DFT results

## O/TiN(111) (1 ML in bulk-continuation N sites, 1/3 of the O present as OH), C atom (in C4HF5, which has no bond to the surface; bonded to 2 F and C; one of 2 alike) of reacted hexafluorobutadiene (split into C4HF5 (with H from the slab, with no bond to the surface) and HF (with H from the slab, with no bond to the surface)), coverage 1.08 per nm²
r²SCAN on r²SCAN+rVV10 geometries results
remark: an idealized termination; other products may be lower
Bader charge of C (ground state): 1.01 e
range of the initial-state C 1s shifts over the like atoms (highest less lowest): 0.18 eV

## dissociative electron attachment to gas-phase OsO2F2 yielding F⁻ and OsO2F
CCSD(T)//ωB97X-D3(BJ) results
remark: not checked against measurements; some of this molecule's thresholds have a large triples correction
thermochemical threshold energy at 0 K: 0.01 eV

## the gas-phase reaction Hf(CH3O)(MeCp)2(CH3) + cyclo[NHSiH2NHSiH2] → Hf(NHSiH2NHSiH2CH3)(CH3O)(MeCp)2, second reactant: a molecular model of a silazane ring of two Si; surface modeled: silicon nitride
PW6B95-D3(BJ)//ωB97X-D3(BJ) results
remark: not checked against measurements; a structure keeps a stray imaginary mode
activation enthalpy at 298 K (from separated reactants, singlet path): 48.1 kJ/mol

## a-Si3N4 with 4.3 F/nm² and 4.3 NH/nm², reaction N-H* + MoCl5 → N-MoCl4* + HCl, 1.16 nm² cell
HSE06-D3(BJ)//r²SCAN+rVV10 results
remark: r2SCAN+rVV10 missed its lab check on barriers; its edge-sharing tetrahedra may be unusually reactive; one patch of a glass that a learned potential made; the slab has a lower form
activation barrier (from the adsorbed state): 0.91 eV
transition-state energy (relative to the separated reactants): -0.25 eV

## the MnP-type NiSi(010) / CsCl-type RhAl(110) junction, listed from the bottom up, matched at 4:9 surface cells, strained by up to 2.1%, each crystal's close-packed rows turned from the last one's by 9°
LAK + Landauer transport results
remark: the same calculation in r2SCAN missed its lab check on sharp joins of pure metals; an idealized interface
specific resistance: 2.64 fΩ m²
mean electron reflection probability (incident from the lower NiSi): 62.2 %
mean electron reflection probability (incident from the upper RhAl): 46.5 %
Landauer conductance per area: 0.2061 ×10¹⁵ S/m²

## bare CoSi2(111), ending in a Si-Co-Si trilayer, surface Si atom (bonded to 3 Co and 3 Si, and to F of the adsorbate; level with the adsorbate-free surface's top heavy atom) beside reacted SF6 (split into F3S (on Co) and 3 × F (on Si)), coverage 0.91 per nm²
PBEsol ΔSCF on r²SCAN+rVV10 geometries results
remark: its lab check passed, but had no case like this; other products may be lower
core-level Si 2p3/2 binding energy (from the Fermi level, calibrated to one measured line): 100.29 eV
core-level Si 2p3/2 binding-energy shift (relative to the substrate's own line): 0.71 eV

## bare Cu(111) surface, full inhibitor layer of CF3COOH (bound by CF3COOH → C2O2F3* + ½ H2), 1.48 nm² cell, 6.1 molecules per nm²
RPBE//r²SCAN+rVV10 results
remark: r2SCAN+rVV10 missed its lab check on layers' densities and losses
mean reaction energy per molecule: 0.56 eV
reaction energy of putting back the most weakly held molecule: 1.10 eV

## gas-phase reaction Cu(nacnac)(NCMe) → Cu(nacnac) + MeCN, NCMe: acetonitrile, nacnac: N,N'-dimethyl-2,4-pentanediiminato
a collision-limit estimate on CCSD(T)//PBE0-D3(BJ) results
remark: not checked against measurements
log10 of an upper bound on the high-pressure rate constant in s⁻¹ (200 °C): 8.4
log10 of an upper bound on the high-pressure rate constant in s⁻¹ (300 °C): 9.9
log10 of an upper bound on the high-pressure rate constant in s⁻¹ (400 °C): 10.9

## amorphous SiOCN containing 11 atomic percent hydrogen (modeled as Si40O40N18C10H14), reaction Si-C + H2 → Si-H + H-C of one molecule with one Si-C bond, lowest found in a search over such bonds
rev-vdW-DF2 on r²SCAN+rVV10 geometries results
remark: barely checked against measurements; the glass is a bond-switching model; probably about 0.2 eV too low, to judge by coupled cluster on molecules
transition-state energy (relative to the free gas and the empty glass): 1.83 eV

## C2H5(ads) → C2H4(ads) + H(ads) on the Mo(111) surface
optB88-vdW//rev-vdW-DF2 results
remark: not checked against measurements
reaction energy (each species adsorbed separately): -0.33 eV

## gaseous WF4(OH), name: tetrafluoro(hydroxo)tungsten
r²SCAN-D4//ωB97X-D3(BJ) results
remark: not checked against measurements
vertical ionization energy: 8.85 eV
adiabatic ionization energy: 8.21 eV
vertical electron affinity: 1.02 eV

## gas-phase reaction CoCp(CO) + SiH(OSiH3)3 → CoH(Si(OSiH3)3)Cp(CO), second reactant: a molecular model of a hydride; surface modeled: silica
collision-limit rate theory on ωB97M-V//ωB97X-D3(BJ) results
remark: not checked against measurements; no saddle was found, and the real rate may be far lower; needs a change of spin, so may be far slower; the bond is only partly broken in the product
log10 of an upper bound on the reaction probability per collision (300 °C, singlet path, high-pressure limit): -0.5
log10 of an upper bound on the reaction probability per collision (400 °C, singlet path, high-pressure limit): -1.3

## SiMe3(NMe2) adsorbed on bare AlN(10-10), coverage 1.08 per nm², intact
r²SCAN+rVV10 results
remark: at best metastable, as a reacted form is lower in r2SCAN+rVV10
shortest bond from adsorbate N to surface Al: 2.06 Å
largest change in Si-N bond length on adsorption: 0.121 Å
largest change in C-N bond length on adsorption: 0.044 Å
largest change in Si-C bond length on adsorption: -0.013 Å

## H-passivated Si(111) surface with one H bonded to each top-layer Si, band of the bend of SiH bonded to three Si (6 modes per cell) at the reacting site after the step Si-H* + MoO2Cl2 → Si-MoO2Cl* + HCl, 1.2 nm² cell
rev-vdW-DF2 results
remark: the product may have lower forms
harmonic wavenumber (intensity-weighted mean): 603 cm-1

## a-InGaZnO4 obtained at a quenching rate of 270 K ps⁻¹, Zn atom (bonded to 4 O at 1.91 to 2.25 Å), defect-free, quenched sample 7
r2SCAN meta-GGA results
remark: such values missed their lab check; a learned potential made the glass
quadrupole coupling C_Q of ⁶⁷Zn: -28.0 MHz
field-gradient asymmetry η: 0.83

## Si0.5Ge0.5(100)-(2×1) with one H per dimer atom, etch step (*Ge)2(*SiH)GeH + HCl(g) → (*Ge)2(*SiH)GeCl + H2(g) (HCl replacing H), 1.22 nm² cell
r²SCAN+rVV10 results
remark: this method missed its lab check on barriers; one random arrangement of the alloy
activation barrier (from the adsorbed state): 1.15 eV
transition-state energy (relative to the separated reactants): 0.96 eV
reverse barrier (from the adsorbed products): 1.70 eV
overall barrier (largest rise from any state to a later one, desorption included): 1.15 eV